{"formula": "CsYbSe2", "sg": "P63/mmc", "xc": "r2SCAN+rVV10", "reflectance dip wavelength [nm]": 700, "minimum reflectance of the dip [%]": 10}
{"formula": "rhombohedral intermetallic Ca3Ni2Al7", "sg": "R-3m", "xc": "r2SCAN meta-GGA", "reflectance dip wavelength [nm]": 520, "minimum reflectance of the dip [%]": 50}
{"formula": "tetragonal intermetallic Zr4CoPd", "sg": "P4/mcc", "xc": "r2SCAN meta-GGA", "reflectance dip wavelength [nm]": 470, "minimum reflectance of the dip [%]": 52}
{"formula": "monoclinic strontium copper silicide Sr3Cu2Si4", "sg": "C2/m", "xc": "r2SCAN meta-GGA", "reflectance dip wavelength [nm]": 440, "minimum reflectance of the dip [%]": 33}
{"formula": "tetragonal intermetallic Mg5CuAg4", "sg": "P4/mmm", "xc": "r2SCAN meta-GGA", "reflectance dip wavelength [nm]": 660, "minimum reflectance of the dip [%]": 67}
{"formula": "Ag3HfS4", "sg": "P-43m", "xc": "r2SCAN+rVV10", "reflectance dip wavelength [nm]": 660, "minimum reflectance of the dip [%]": 9}
{"formula": "trigonal intermetallic SrLa2Ru", "sg": "P-3m1", "xc": "r2SCAN meta-GGA", "reflectance dip wavelength [nm]": 430, "minimum reflectance of the dip [%]": 44}
{"formula": "rhombohedral calcium indium nitride CaIn2N2", "sg": "R-3m", "xc": "r2SCAN meta-GGA", "reflectance dip wavelength [nm]": 440, "minimum reflectance of the dip [%]": 28}
{"formula": "cubic yttrium tin nitride Y3SnN", "sg": "Pm-3m", "xc": "r2SCAN meta-GGA", "reflectance dip wavelength [nm]": 550, "minimum reflectance of the dip [%]": 24}
{"formula": "orthorhombic intermetallic CaAgGa3", "sg": "Cmcm", "xc": "r2SCAN meta-GGA", "reflectance dip wavelength [nm]": 460, "minimum reflectance of the dip [%]": 54}
{"formula": "La4IrPt2", "sg": "C2/m", "xc": "r2SCAN meta-GGA", "reflectance dip wavelength [nm]": 520, "minimum reflectance of the dip [%]": 40}
{"formula": "tetragonal intermetallic Hf4ZrRh5", "sg": "P4/mmm", "xc": "r2SCAN meta-GGA", "reflectance dip wavelength [nm]": 480, "minimum reflectance of the dip [%]": 31}
{"formula": "Zr6ZnIn5", "sg": "Cmmm", "xc": "r2SCAN meta-GGA", "reflectance dip wavelength [nm]": 530, "minimum reflectance of the dip [%]": 44}
{"formula": "tetragonal intermetallic NbRuRhSn", "sg": "I-4m2", "xc": "r2SCAN meta-GGA", "reflectance dip wavelength [nm]": 740, "minimum reflectance of the dip [%]": 52}
{"formula": "tetragonal intermetallic Ca4Ni3Bi8", "sg": "P-4m2", "xc": "r2SCAN+rVV10", "reflectance dip wavelength [nm]": 400, "minimum reflectance of the dip [%]": 35}
{"formula": "monoclinic intermetallic YScIr", "sg": "C2/m", "xc": "r2SCAN meta-GGA", "reflectance dip wavelength [nm]": 520, "minimum reflectance of the dip [%]": 36}
{"formula": "orthorhombic Y5Ge2Bi2", "sg": "Cmce", "xc": "r2SCAN+rVV10", "reflectance dip wavelength [nm]": 430, "minimum reflectance of the dip [%]": 37}
{"formula": "hexagonal intermetallic BaIn6Bi4", "sg": "P-6m2", "xc": "r2SCAN+rVV10", "reflectance dip wavelength [nm]": 740, "minimum reflectance of the dip [%]": 60}
{"formula": "tetragonal intermetallic BaPtAl", "sg": "P4/nmm", "xc": "r2SCAN+rVV10", "reflectance dip wavelength [nm]": 410, "minimum reflectance of the dip [%]": 41}
{"formula": "tetragonal intermetallic BaIrIn3", "sg": "I4mm", "xc": "r2SCAN meta-GGA", "reflectance dip wavelength [nm]": 480, "minimum reflectance of the dip [%]": 40}
{"formula": "tetragonal La3Ni2As2N3", "sg": "I4/mmm", "xc": "r2SCAN meta-GGA", "reflectance dip wavelength [nm]": 720, "minimum reflectance of the dip [%]": 24}
{"formula": "cubic Sc4GeAs3", "sg": "Pm-3m", "xc": "r2SCAN meta-GGA", "reflectance dip wavelength [nm]": 600, "minimum reflectance of the dip [%]": 36}
{"formula": "Rh8Pd", "sg": "I4/mmm", "xc": "r2SCAN meta-GGA", "reflectance dip wavelength [nm]": 420, "minimum reflectance of the dip [%]": 76}
{"formula": "HfPd3Ga2", "sg": "P-3m1", "xc": "r2SCAN meta-GGA", "reflectance dip wavelength [nm]": 410, "minimum reflectance of the dip [%]": 39}